Computed values

formula, space group, case, theory, remark, result, experimental value
rhombohedral CaHf(BO3)2, R-3, -, r²SCAN with independent particles and HSE06's gap, -, Abbe number V_d 60.7; variation of the optical absorption onset with polarisation 0.15 eV; high-frequency dielectric constant ε_∞ in the independent-particle approximation 3.07; photovoltaic efficiency limit for an absorber thickness of 500 nm 0.0 %; optical absorption coefficient α at 589 nm 0.00 per μm, -
trigonal Pr2N, P-3m1, -, r2SCAN, -, mass density 6.43 g/cm³; decomposition energy (negative if stable) 54 meV/atom, -
trigonal ZrSeS, P-3m1, -, rev-vdW-DF2, -, formation enthalpy -1.50 eV atom⁻¹, -
(NO2)TaF6, Cmmm, -, r²SCAN+rVV10, -, formation enthalpy -2.38 eV atom⁻¹, -
rhombohedral Ag3Zn2SbO6, R-3c, (01-12)-oriented surface, r2SCAN, -, specific surface energy 0.94 J/m², -
orthorhombic Pd3Ge2, Cmcm, -, r2SCAN, -, compression modulus 151 GPa, -
orthorhombic Sc3AlB4, Pmmm, -, "phonons alone in r²SCAN, at 300 K", -, "electron mean free path λ at 300 K (r2SCAN, with any SOC correction) 12.4 nm; resistivity due to electron-phonon scattering at 300 K 15.96 uOhm cm", -
orthorhombic Y3IrO, Cmcm, -, "Eliashberg theory (on r²SCAN's linear response, with PBEsol's spin-orbit correction)", -, "r2SCAN electronic specific heat coefficient γ, including any spin-orbit correction 6.93 mJ/(mol K²); anisotropic Eliashberg T_c (r2SCAN, with any spin-orbit correction) 0.0 K; electron-phonon coupling strength 0.34; isotropic Migdal–Eliashberg critical temperature 0.0 K; electron–phonon coupling constant times mean square phonon energy (r2SCAN, including any spin–orbit correction) 93 meV²; r2SCAN logarithmically averaged phonon energy ħω_log, with the spin-orbit coupling correction if any 12.7 meV", -
chalcopyrite-type ZnGeP2, -, -, "PBEsol, with HSE06's band energies", -, "acoustic-phonon contribution to the hole resistivity, to the nearest 5% 15 %; hole momentum relaxation time 120 fs; hole mobility parallel to the c axis of a uniaxial crystal 550 cm2/V·s; hole mobility μ_h along the most favorable axis, calculated with full matrix elements 550 cm2/V·s; absolute value of the Seebeck coefficient S at p = 10¹⁸ cm⁻³ (p-type, same model) 370 μV/K; m*_DOS,h (HSE06 bands) 0.48 m₀", -
InSiTe3, P-31m, -, an optimally tuned hybrid with spin-orbit coupling, -, calculated electronic band gap 0.83 eV, -
Zr3MnOs2, P-3m1, -, r2SCAN, -, atomic volume 17.9 Å³/atom, -
monoclinic Cu2ZrSe3, C2/m, temperature: 300, HSE06, -, c-axis lattice thermal conductivity at 300 K from the Boltzmann transport equation with HSE06 0.76 W/(m K), -
orthorhombic MgZn2Se3, Cmc21, -, r²SCAN+rVV10, -, formation enthalpy -1.02 eV atom⁻¹, -
zavaritskite (BiOF), P4/nmm, -, r2SCAN, -, formation enthalpy -1.94 eV atom⁻¹, -
alpha-NaAlO2, -, -, r2SCAN, -, magnetic moment 0.00 μB/atom, -
monoclinic NaTe2IO8, C2/c, -, r2SCAN, -, shear modulus 29.7 GPa; modulus of elasticity in tension 75.4 GPa, -
orthorhombic Cu3TaTe2S2, Cmm2, -, HSEsol, -, magnetic moment 0.00 μB/atom, -
In2SbAs, P-4m2, (113) surface, r²SCAN+rVV10, -, specific surface energy 0.68 J/m², -
Mg2TeSe, R3m, -, HSE06+D3, -, atomic volume 28.4 Å³/atom, -
tetragonal ScPt5Al2, I4/mmm, (112)-oriented surface, r2SCAN, perhaps lowered by a distortion, specific surface energy 1.90 J/m², -
tetragonal ScZrTi2As2, I4mm, -, r2SCAN, -, shear modulus 79 GPa; modulus of elasticity in tension 196 GPa, -
orthorhombic BaLaCuSe3, Pnma, -, r²SCAN+rVV10, -, mass density 5.79 g/cm³; decomposition energy (negative if stable) -43 meV/atom; cohesion energy 4.99 eV atom⁻¹, -
Ba2OTe, P4/nmm, (111) surface, r2SCAN, perhaps lowered by a distortion, specific surface energy 0.27 J/m², -
orthorhombic NbCoSi, Pnma, -, "r²SCAN, for the best-conducting or the mean polarisation", above a zero of ε1 at 0.16 eV that is too damped to count, energy of the lowest-lying plasmon mode for the most conducting or the mean polarization 21.42 eV, -
Cu2HgSiSe4, Pmn21, -, HSE06, -, calculated electronic band gap 1.08 eV, -
monoclinic BaAlBO4, Cm, -, HSE06, -, calculated electronic band gap 6.07 eV, -
spinel CdIn2O4, -, temperature: 300, r2SCAN, -, "lattice thermal conductivity along the c axis at 300 K (BTE, r2SCAN) 16.56 W/(m K)", -
tetragonal FeCo3Al2, P4/mmm, gap: HSE06, an index that was given by hand, with an index that was given by hand, reticle-induced offset in best focus between two pitches 12.4 nm; thickness giving an optical density (OD) of 3 at a wavelength of 193 nm 57 nm; photomask dense-line image contrast 92.9 %; film n at 193 nm 1.10; k_film(193 nm) 1.98, -
rhombohedral Hf4ZrN5, R3m, (01-18)-oriented surface, r2SCAN, -, specific surface energy 1.94 J/m², -
trigonal CsGaPH, P3m1, -, "r²SCAN with the gap of HSE06, with independent particles", -, largest principal refractive index at 1550 nm 2.58, -
Ca5Al2Sb6, Pbam, -, HSE06, -, calculated minimum direct band gap 0.63 eV, "optical gap 0.65 eV (Ca5Ga2As6 type, optical absorption)"
HfN, P63/mmc, -, r2SCAN, -, reflectance difference between polarizations at 532 nm 18 points, -